{"formula": "cadmium hafnate", "sg": "#148", "xc": "DFT-HSE06", "calculated band gap [eV]": 4.56}
{"formula": "MnGa", "sg": "#62", "xc": "DFT-r2SCAN", "calculated band gap [eV]": 0.00}